DFT (PBEsol) predicts that MoPt$_{4}$ in I4/m, no. 87 has a density of states within about 0.2 eV of the Fermi level of 0.906 states/eV per atom.

HSE06 hybrid DFT predicts that VCuO$_{2}$ in P6$_{3}$/mmc, no. 194 (remark: doubtful: the run may have ended in a false, metastable or unconverged electronic or spin state) has a net moment of 0.00 μB/atom.

vdW-DF2 gives Pt$_{3}$Se in Cmcm, no. 63 (remark: doubtful: it includes the strain energy of another functional's geometry) an energy of formation of 0.42 eV/atom.

rev-vdW-DF2 predicts that Li$_{2}$BeSnSe$_{4}$ in I$\bar{4}$, no. 82 (under an applied pressure of 0.5 GPa) has a mean electron mass of 0.30 m_e.